DFT results

We ran PET-OMat-S (machine-learned potential) on ScAuSnS3 (space group Cmcm) and found that its polycrystalline shear modulus in the Voigt-Reuss-Hill approximation is 21.39 GPa, its E_Hill is 55.56 GPa, its Voigt-Reuss-Hill Poisson ratio ν_VRH is 0.299, its longitudinal wave speed c_L in a polycrystal is 3.684 km s⁻¹, its transverse acoustic velocity v_T in polycrystalline form is 1.974 km s⁻¹ and its elastic Debye temperature θ_D is 230.7 K.

We ran DFT (PBEsol) on Ta₅Ti₃ (space group Im-3m) (in the Ta₅W₃ lattice) and found that its electronic density of states near the Fermi level (within about 0.2 eV) is 1.706 states/eV per atom.

When Cs2TiF2Br4 (space group C2/m) is calculated with vdW-DF-cx, the CBM effective mass is 2.05 m_e.

We ran rev-vdW-DF2 on CuGeIn₂O₅ (space group P3m1) and found that its V/N is 12.6 Å3/atom.

When AgIn₈Bi₂ (space group C2/m) (biaxial ε_∥ = -3.6%, (100) plane) is calculated with DFT (PBEsol), the V/N is 25.8 Å3/atom.

We ran DFT (r2SCAN) on V₁₀MnCuSi₄ (space group I-42m) and found that its V/N is 12.5 Å3/atom.

We ran MACE-MPA-0 (machine-learned potential) on triuranium silicide (space group I4/mmm) and found that its lowest Γ-point phonon frequency excluding acoustic modes (imaginary reported as negative) is 30.76 cm^-1.

When Hf₂ZrVN₄ (space group Pmmm) is calculated with hybrid DFT (HSE06) (remark: without LO-TO splitting), the highest-frequency Γ mode without LO–TO splitting is 569 cm^-1.

When B₂Al₄As₅P (space group P3m1) is calculated with evGW0@r²SCAN, the calculated minimum vertical band gap is 1.264 eV.

We ran BEEF-vdW on Ti₅Ir₆Cu (space group Immm) and found that its electronic density of states near the Fermi level (within about 0.4 eV) is 0.750 states/eV per atom.

When TiNi₄In₃ (space group I4/mmm) (in the TiRh₄In₃ lattice) is calculated with DFT (r2SCAN), the average nearest-neighbor distance is 2.704 Å and the mean distance between the nickel site and the 12 closest atoms is 2.860 Å.

We ran r²SCAN+rVV10 on SnZn₄Se₄Te (space group R3m) and found that its calculated E_gap is 0.00 eV.